{"formula": "TiNb2CN2", "sg": "P-6m2, No. 187", "xc": "SevenNet-l3i5 (machine-learned potential)", "shear modulus (Hill average) [GPa]": 107.0, "Young's modulus (Hill average) [GPa]": 279.2, "elastic constant C11 [GPa]": 369.8, "elastic constant C12 [GPa]": 164.8, "elastic constant C13 [GPa]": 122.8, "elastic constant C33 [GPa]": 623.7}
{"formula": "ScAuSi", "sg": "F-43m, No. 216", "xc": "DFT (PBEsol)", "remark": "without LO-TO splitting", "highest zone-center phonon frequency [cm-1]": 269}